Bi2MnS2Te2 [R3m]
functional: rev-vdW-DF2
largest spin moment on one atom: 4.210 μB